DFT results

reaction Ru(C6H6)(chd)* → Ru(cyclo[CCHCHCHCHCH])(chd)* + H* on Ru(0001) precovered with 1.3 C6H6 per nm², 1.59 nm² cell, chd: 1,3-cyclohexadiene / r2SCAN+rVV10//rev-vdW-DF2 (remark: this method puts whole depositions too far uphill) / reaction energy with each species adsorbed separately -2.59 eV
clean (110) surface of tungsten, reaction Hf(MeCp)2Me(OMe) → Hf(MeCp)2(OMe)* + Me* (Hf(MeCp)2Me(OMe) = methoxo(methyl)bis(methylcyclopentadienyl)hafnium) at a full inhibitor layer of bis(dimethylamino)dimethylsilane (bound by SiMe2(NMe2)2 → SiC4H12N* + C2H6N*; 1.3 per nm²), supercell area of 1.48 nm² / r2SCAN+rVV10 (remark: not checked against measurements; a product has no bond to the surface, and might desorb; the inhibitors move aside, over an unknown barrier) / energy change of reaction from isolated reactants to adsorbed products 0.58 eV
clean (110) surface of molybdenum, reaction CF3COOH → C2OF3* + O* + H* (in which further bonds part too), supercell area of 1.12 nm² / r2SCAN+rVV10 (remark: not checked against measurements; other bonds change too) / ΔE, separated reactants → adsorbed products, annealed surface -5.13 eV
NH2/NH-terminated amorphous Si3N4 (4.3 NH2/nm², 4.3 NH/nm²), reaction [C5H7O2]* + Hf(NO3)4 → NO3* + [C5H7O2]Hf(NO3)3 at a full inhibitor layer of acetylacetone (enol) (bound by Hacac + NH2* → C5H7O2* + NH3; 3.4 per nm²), less one molecule per cell,, supercell area of 1.16 nm² / HSE06-D3(BJ)//r2SCAN+rVV10 (remark: not checked against measurements; its edge-sharing tetrahedra may be unusually reactive; one patch of a glass that a learned potential made; the separated products may be too high; the slab has a lower form) / ΔE_rxn (separated reactants → separated products) -0.34 eV
vitreous SrTiO3, reaction Sr-O + H2O → Sr-OH + H-O of one molecule with one Sr-O bond, for cleavage of one typical Sr–O bond of length 2.59 Å, Sr center bound to 7 O, departing O bound to 1 Ti and 3 Sr, angles at O of 106°, 110° and 118° to the bond / r2SCAN on r2SCAN+rVV10 geometries (remark: the same calculation in r2SCAN+rVV10 missed its lab check on reaction energies; a learned potential made the glass; other bonds change too; the search is unsure in glasses with a metal; the attacked bond doesn't fully break) / energy of reaction from the separated gas molecule and glass, negative when energetically favored 0.22 eV
otherwise uncovered germanium (001) surface with 2×1 periodicity, reaction H* + H* → H2(g) (recombinative desorption) at neighbouring atoms of two dimers in one row (Ge-H and Sn-H), surface supercell of 2.56 nm² / HSE06-D3(BJ)//r2SCAN+rVV10 (remark: not checked against measurements) / ΔE_rxn (separated products) 0.61 eV / reaction energy with products still adsorbed 0.60 eV / energy of desorption of the gaseous product 0.01 eV
Rh(111) surface reaction cyclo[CH(O)CH2CH2CHCHCH]* → 1,3-cyclohexadiene* + O*, chd: 1,3-cyclohexadiene / optB88-vdW//rev-vdW-DF2 (remark: not checked against measurements) / reaction energy with each species adsorbed separately -0.45 eV
CH2NH_ad → CH2N_ad + H_ad on TiSi2(021) (C49 phase, Si termination, axes b > c > a) / RPBE//rev-vdW-DF2 (remark: not checked against measurements; the surface itself rearranges) / reaction energy with each species adsorbed separately -0.12 eV
dissociation of adsorbed CH3N(CH2)CH3 into adsorbed CH3N(CH2)CH2 and H on Pt(111) / optB88-vdW//rev-vdW-DF2 (remark: not checked against measurements) / reaction energy with each species adsorbed separately -0.02 eV
bare Cu(111), reaction SiMe3(OMe) → SiMe3* + OMe* (SiMe3(OMe) = methoxytrimethylsilane), 0.88 nm² cell / rev-vdW-DF2//r2SCAN+rVV10 (remark: not checked against measurements) / energy change of reaction from isolated reactants to adsorbed products 0.22 eV
elementary step CH3C(CH2)CH3* → CH3C(CH)CH3* + H* on Si-terminated MoSi2(10-11) (hexagonal phase) / r2SCAN+rVV10//rev-vdW-DF2 (remark: not checked against measurements) / reaction energy with each species adsorbed separately 0.18 eV
vitreous Ta2O5, reaction Ta-O + HF → Ta-F + H-O of one molecule with one Ta-O bond, bond selected as typical, Ta–O distance 2.07 Å, first shell of 6 O for the attacked Ta and 3 Ta for the leaving O, Ta–O–Ta angles involving the bond 106°, 106° / rev-vdW-DF2 on r2SCAN+rVV10 geometries (remark: the same calculation in r2SCAN+rVV10 missed its lab check on reaction energies; a learned potential made the glass; other bonds change too; the search is unsure in glasses with a metal; the attacked bond doesn't fully break) / energy of reaction from the separated gas molecule and glass, negative when energetically favored 0.50 eV
the reaction CH3CHCH* → CH3CCH* + H* on Ni(111) / optB88-vdW//rev-vdW-DF2 (remark: not checked against measurements) / reaction energy with each species adsorbed separately -0.54 eV
amorphous HfO2 with 6.7 OH/nm², reaction O-H* + Ru(EtCp)(NC4H4) → O-Ru(NC4H4)* + EtCpH (Ru(EtCp)(NC4H4) = (ethylcyclopentadienyl)(pyrrolyl)ruthenium), supercell area of 1.19 nm² / ωB97M-V//r2SCAN+rVV10 (remark: not checked against measurements; one patch of a glass that a learned potential made) / energy change of reaction from isolated reactants to adsorbed products -0.15 eV / ΔE_rxn (separated reactants → separated products) 0.85 eV / energy required to desorb the gaseous product 1.00 eV
amorphous TiO2 with 4.1 OH per nm², reaction Ru(EtCp)(NC4H4) → RuC11H13N(H)* (in which the surface's O-H bond parts, with what it took from the surface in brackets; Ru(EtCp)(NC4H4) = (ethylcyclopentadienyl)(pyrrolyl)ruthenium), 1.46 nm² cell / rev-vdW-DF2//r2SCAN+rVV10 (remark: not checked against measurements; one patch of a glass that a learned potential made) / energy change of reaction from isolated reactants to adsorbed products -1.63 eV
cleavage of bromine from surface-bound SiBr2, with SiBr and Br both staying adsorbed, on NbSi2(10-12) terminated by silicon / r2SCAN+rVV10//rev-vdW-DF2 (remark: not checked against measurements) / reaction energy with each species adsorbed separately -1.10 eV